Simulation summary

1. van der Waals heterostructure of monolayer MoSe2 on polar monolayer In2S3 (α-In2Se3 structure), switching-induced change, dipole away from MoSe2 to toward MoSe2, 2×2/√3×√3R30° cell, polar layer strained: optB86b-vdW (remark: not checked against measurements; rough, as the gap is nearly or fully closed; sensitive to the choice of valence shells) change in total energy per unit area 1.03 meV/Å^2